DFT results

r2SCAN molecular dynamics gives the recoil ejection of Al from the surface of initially clean Al(110) with 6.7 O atoms added per nm² (surface-normal outward recoil, E<sub>r</sub> = 8.683 eV, Al with 7 Al-Al / 4 Al-O bonds to the surface, 1.75 Å below the topmost atom, lateral cell 0.90 nm², 0 K, one trajectory) a surface-normal KE of Al (t = 67.09 fs) of 1.55 eV, a surface-normal KE of Al (t = 84.18 fs) of 1.18 eV and a surface-normal KE of Al (t = 99.18 fs) of 1.03 eV.